DFT results

Task: estimate the r2SCAN meta-GGA result for RhZn2Ge (P63/mmc, No. 194).
Answer: bare conduction-electron plasma energy E_p 5.64 eV, lowest of the three principal unscreened plasma energies 2.49 eV, lowest bulk plasmon energy 16.51 eV, absorptance averaged over the solar spectrum in the opaque limit 45 %, luminous transmittance of a 10 nm thick film 24 % and width of the energy range where the principal components of Re ε differ in sign 0.29 eV

Task: estimate the r2SCAN+rVV10 result for ZrI2 (P-1, No. 2).
Answer: 4d orbital population per Zr atom (occupied states) 3.0, occupied Zr 4d band centre relative to the VBM -1.71 eV, 5p orbital population per I atom (occupied states) 5.2 and occupied I 5p band centre relative to the VBM -3.12 eV